First-principles data

Within r2SCAN+D4+SOC, ordered AgZnInTe0.5Se2.5 [P1] (remark: doubtful: it includes the strain energy of another functional's geometry) is found to have a mixing enthalpy with respect to Cm AgZnInTe3 and Cm AgZnInSe3 of 6.010 meV per atom.